First-principles data

When interstitial Al in 4H-SiC (P63mc) (4H polytype, charge +1, no free-carrier scattering, 1e20 defects/cm³, 300 K, relaxation-time approximation) is calculated with r²SCAN + T-matrix and Boltzmann transport (remark: this method missed its lab check on dopants that give free carriers; the defect's scattering is probably a little low), the 50% accumulation frequency of the lattice thermal conductivity is 2.6 THz and the phonon MFP Λ at κ_cum/κ_L = 50% is 1600 nm.

We ran r²SCAN + T-matrix and Boltzmann transport on Ta_In in hexagonal InN (charge +2, no free-carrier scattering, 1e20 defects/cm³, 300 K, relaxation-time approximation) (remark: this method missed its lab check on dopants that give free carriers; the defect's scattering is probably a little low) and found that its 50% accumulation frequency of the lattice thermal conductivity is 1.9 THz and its phonon MFP Λ at κ_cum/κ_L = 50% is 290 nm.

When Cd on Ga's site in beta-Ga2O3 (C2/m) (octahedral Ga site, charge -1, no free-carrier scattering, 1e20 defects/cm³, 300 K, relaxation-time approximation) is calculated with PBEsol (partly with r²SCAN force constants) + T-matrix and Boltzmann transport (remark: the same calculation in r2SCAN missed its lab check on dopants that give free carriers; the defect's scattering is probably a little low), the 50% accumulation frequency of the lattice thermal conductivity is 2.0 THz and the phonon MFP Λ at κ_cum/κ_L = 50% is 67 nm.

When Tiᵢ in c-BN (neutral, 1e20 defects/cm³, 300 K, relaxation-time approximation) is calculated with PBEsol (partly with r²SCAN force constants) + T-matrix and Boltzmann transport (remark: the same calculation in r2SCAN missed its lab check; from a small supercell, whose images affect the defect strongly), the 50% accumulation frequency of the lattice thermal conductivity is 4.8 THz and the phonon MFP Λ at κ_cum/κ_L = 50% is 570 nm.